DFT results

At the PBEsol+D3(BJ) level, In3GaS6 (R3) (+1.5% biaxial strain in the (0001) plane) shows a theoretical band gap of 0.16 eV. At the DFT-PBE level, ScGeSbTe4 (Cmme) (-0.8% biaxial strain in the (001) plane) shows a longest Sc–X distance (X = first-shell neighbor) of 2.978 angstrom and an out-of-plane strain normal to (001) of 0.590 %.